First-principles data

We ran r2SCAN on InAuSn8 (C222) (remark: doubtful: it includes the strain energy of another functional's geometry) and found that its formation energy referenced to the Ccce phases of AuSn4 and InSn4 is 2.756 meV/atom.